Computed values

| Formula | Space group | System | Theory | Plasma energy of the free electrons [eV] |
|---|---|---|---|---|
| Bi2Sn2La5 | Cmce, No. 64 | - | r2SCAN, from the optical spectrum | 1.51 |
| Cu4NiHo | P-6m2, No. 187 | wavelength: 555, thickness: 200 | PBEsol, from the optical spectrum | 4.68 |